DFT results

r2SCAN+SOC predicts that ZrIrPtNi (space group #47) has a maximum atom-resolved spin moment of 0.497 Bohr magnetons and a magnitude of the largest atomic orbital magnetic moment of 0.033 Bohr magnetons.